Compound & Space group & Case & Method & Result \\
\hline
BaBi$_2$ & Cmcm & - & r2SCAN+rVV10 & enthalpy of formation -0.79 eV atom⁻¹ \\
AgIn3P2Te2 & P-4m2 & - & TASK & calculated difference between the minimum direct gap and the fundamental gap with the TASK functional 0.00 eV \\
Hf2ZrN4 & C2/m & temperature: 300, mass of: Zr, mass: 178.5 & Boltzmann equation in r2SCAN, with Zr's mass set to 178.5 & wave-like tunneling fraction of the lattice thermal conductivity at room temperature from the Boltzmann transport equation in r2SCAN with the mass of one element altered 2.34 %; Γ$_{4ph}$/Γ$_{total}$ of heat-carrying phonons at room temperature (r2SCAN, BTE, mass of one element changed) 6.0 %; phonon MFP at 50% κ$_L$ accumulation at room temperature from the r2SCAN BTE with the atomic mass of one element modified 31.2 nm; κ$_{ph}$,a (300 K, r2SCAN BTE, modified mass for one atomic species) 8.60 W/m·K; r2SCAN lattice thermal conductivity κ$_{lat}$ in the b direction at room temperature from the Boltzmann transport equation with one element's mass altered 16.05 W/m·K; r²SCAN Boltzmann transport lattice thermal conductivity κ$_{lat}$ along c at room temperature with an artificial mass for one element 9.68 W/m·K \\
rock-salt YSe & - & - & r2SCAN meta-GGA & enthalpy of formation -2.01 eV atom⁻¹ \\